First-principles data

non-crystalline InGaZnO₄ formed by cooling at 270 kelvin per picosecond, O atom (bonded to 2 Ga and 2 Zn at 1.87 to 2.16 Å), undefected host, quenched structure no. 5
functional: HSE06 on r2SCAN geometries
remark: such values missed their lab check; a learned potential made the glass
¹⁷O quadrupole coupling C_Q (eQV_zz/h): -2.70 MHz

a-In–Ga–Zn–O with cation ratio In:Ga:Zn = 3:1:2, O atom (bonded to 2 In and 2 Zn at 1.94 to 2.16 Å), undefected host, quenched structure no. 5
functional: r2SCAN with semicore states
remark: such values missed their lab check; a learned potential made the glass
¹⁷O quadrupole coupling C_Q (eQV_zz/h): -1.80 MHz

a-In–Ga–Zn–O with cation ratio In:Ga:Zn = 2:3:1, O atom (bonded to 1 In and 2 Ga; 3.36 Å from the defect) at an O vacancy (charge 0; the missing O was bonded to 2 In and 1 Ga; nearest metals In at 2.2 Å, In at 2.3 Å, Ga at 2.9 Å, In at 3.0 Å and Zn at 3.4 Å)
functional: r²SCAN
remark: such values missed their lab check; a learned potential made the glass; it may ionize in a larger cell; the sign means little, as η is near 1
¹⁷O quadrupole coupling C_Q (eQV_zz/h): -5.24 MHz
quadrupole asymmetry parameter η: 0.92

a-In–Ga–Zn–O with cation ratio In:Ga:Zn = 2:2:1, O atom (bonded to 2 Ga and 1 Zn; 3.06 Å from the defect) at interstitial H (charge -1; as a hydroxyl; nearest metals Zn at 2.2 Å, In at 2.5 Å, In at 2.6 Å, Ga at 2.7 Å and Zn at 2.7 Å)
functional: r²SCAN
remark: such values missed their lab check; a learned potential made the glass; metals trap two of the electrons, and in HSE06 such forms are almost never as stable as charge +1; includes a lasting rearrangement of the glass
¹⁷O quadrupole coupling C_Q (eQV_zz/h): 4.91 MHz
quadrupole asymmetry parameter η: 0.60

amorphous Ga-Zn oxide (Ga:Zn = 2:1), O atom (bonded to 3 Ga at 1.86 to 1.92 Å), defect-free, quenched sample 2
functional: HSE06 on r2SCAN geometries
remark: such values missed their lab check; a learned potential made the glass
¹⁷O quadrupole coupling C_Q (eQV_zz/h): 5.38 MHz

amorphous Ga-Zn mixed oxide with a molar Ga-to-Zn ratio of 5:1, O atom (bonded to 2 Ga and 1 Zn; 3.22 Å from the defect) at an O vacancy (charge 0; the missing O was bonded to 2 Ga and 2 Zn; nearest metals Ga at 1.5 Å, Ga at 1.7 Å, Zn at 2.5 Å, Zn at 2.6 Å and Ga at 3.3 Å)
functional: LAK on r2SCAN geometries
remark: such values missed their lab check; a learned potential made the glass
¹⁷O quadrupole coupling C_Q (eQV_zz/h): 4.93 MHz

a-In–Ga–Zn–O with cation ratio In:Ga:Zn = 2:1:1, O atom (bonded to 2 In and 1 Ga; 3.27 Å from the defect) at interstitial H (charge -1; as a hydroxyl; nearest metals Ga at 2.4 Å, Zn at 2.5 Å, In at 2.6 Å, Zn at 2.7 Å and Ga at 3.1 Å)
functional: r²SCAN
remark: such values missed their lab check; a learned potential made the glass; metals trap two of the electrons, and in HSE06 such forms are almost never as stable as charge +1; includes a lasting rearrangement of the glass
¹⁷O quadrupole coupling C_Q (eQV_zz/h): 4.58 MHz
quadrupole asymmetry parameter η: 0.39